Within PBEsol, Zn_1 on Pd(111) is found to have an adatom–Pd bond length (shortest) at the most stable site of 2.45 angstrom, a height above the topmost atom of the clean surface at the most stable adsorption site of 1.85 angstrom, a Bader charge at the most stable site of 0.40 e, a size of the adatom's Hirshfeld spin moment at its lowest-energy binding site of 0.00 μB and an E(hcp) − E(fcc) of -0.014 eV.